WC run on Zr4C3N (#166), -0.75% biaxial strain in the (0001) plane finished: calculated E_gap = 0.00 eV
PET-MAD-S 1.6+D3(BJ) (machine-learned potential) run on GaSc2B3N6 (#8) finished: formation energy = -1.00 eV/atom